Calculations on Pb4Ti2Sb2O13 (Imm2) (-0.75% biaxial strain in the (100) plane) with PBE yield a volume of 14 Å³/atom. Calculations on Cs4Si3Te3 (Fmm2) with AM05 yield a density of states within about 0.2 eV of the Fermi level of 0.306 states/eV per atom.